| Compound | Space group | System | Functional | Remark | Result |
|---|---|---|---|---|---|
| CuHfSiAs | No. 129 | (100) surface, 5.4 Å film | r²SCAN+SOC | - | N(E) within ~0.2 eV of EF 0.679 states/eV per atom |
| InPdPtZr | No. 216 | - | PBEsol | - | N(E) within ~0.2 eV of EF 0.631 states/eV per atom; Fermi velocity averaged over the Fermi surface 4.403 10⁵ m/s; GH 32.37 GPa; modulus of elasticity (Hill average) 91.34 GPa; elastic tensor component C11 184.4 GPa; elastic tensor component C12 163.4 GPa |
| Y6GaTe5 | C2/m | (010) surface, 12.8 Å film | HSE06 | - | N(E) within ~0.2 eV of EF 0.519 states/eV per atom |
| CoAg3Cu2 | P3m1 | (11-20) surface, 6.8 Å film | HSE06 | - | N(E) within ~0.2 eV of EF 0.231 states/eV per atom; maximum local spin moment 2.096 Bohr magnetons |
| YSc2ZrSb2 | I4mm | (100) surface, 6.2 Å film | HSE06 | - | N(E) within ~0.2 eV of EF 0.684 states/eV per atom |
| RhIr2 | No. 71 | (001) surface, 4.0 Å film | PBEsol | - | N(E) within ~0.2 eV of EF 1.893 states/eV per atom |
| GdPt2In | P63/mmc | (10-10) surface, 7.9 Å film | PBEsol+SOC | - | N(E) within ~0.2 eV of EF 0.774 states/eV per atom; maximum local spin moment 6.760 Bohr magnetons; largest absolute orbital contribution to an atom's magnetic moment 0.156 Bohr magnetons |
| BaCu2P4 | Fddd | (010) surface, 10.0 Å film | r2SCAN | - | N(E) within ~0.2 eV of EF 0.147 states/eV per atom |
| In6Y2La | No. 191 | - | HSE06 | doubtful | N(E) within ~0.2 eV of EF 0.336 states/eV per atom |
| AgAuSr | No. 62 | (110) surface, 7.9 Å film | PBEsol | - | N(E) within ~0.2 eV of EF 0.444 states/eV per atom |
| V7W2Mo2 | C2/m | (100) surface, 16.2 Å film | r²SCAN+SOC | - | N(E) within ~0.2 eV of EF 1.036 states/eV per atom |
| Sc2RuIr | - | (110) film, about 9 Å thick, with Pt for the outermost Ir | HSE06 | - | N(E) within ~0.2 eV of EF 0.518 states/eV per atom |
| Au3Hf2 | No. 139 | (110) surface, 4.9 Å film | PBEsol | - | N(E) within ~0.2 eV of EF 0.869 states/eV per atom |
| PdPtSi2 | No. 11 | (010) surface, 7.1 Å film | r2SCAN | - | N(E) within ~0.2 eV of EF 0.336 states/eV per atom |
| iridium monoboride (IrB) | No. 129 | - | HISS | - | N(E) within ~0.2 eV of EF 0.220 states/eV per atom; Fermi velocity averaged over the Fermi surface 7.136 10⁵ m/s |
| Sc2Hf3N4 | P-3m1 | (10-10) surface, 8.3 Å film | HSE06 | - | N(E) within ~0.2 eV of EF 0.284 states/eV per atom |
| Sc2HfGe2 | P4/mbm | - | AM05 | - | N(E) within ~0.2 eV of EF 0.913 states/eV per atom |
| Al3TaTi2 | No. 65 | (010) surface, 5.9 Å film | r²SCAN+SOC | - | N(E) within ~0.2 eV of EF 0.913 states/eV per atom |
| Ag5Pd6Mg | No. 65 | (010) surface, 6.0 Å film | MS0 | doubtful | N(E) within ~0.2 eV of EF 0.591 states/eV per atom |
| Au2Pd2V | No. 139 | (110) surface, 5.9 Å film | MS-B86bl | - | N(E) within ~0.2 eV of EF 0.876 states/eV per atom |
| ordered Sn0.5Ge0.5 | No. 51 | - | r2SCAN | - | N(E) within ~0.2 eV of EF 0.063 states/eV per atom |
| InNi2Lu2 | No. 127 | - | HSE06 | doubtful | N(E) within ~0.2 eV of EF 0.388 states/eV per atom |
| ordered Ta0.5Nb1.5CN | No. 187 | (11-20) surface, 4.5 Å film | PBEsol | - | N(E) within ~0.2 eV of EF 0.722 states/eV per atom |
| Co5Ga6 | Immm | (001) surface, 18.0 Å film | HSE06 | - | N(E) within ~0.2 eV of EF 0.271 states/eV per atom |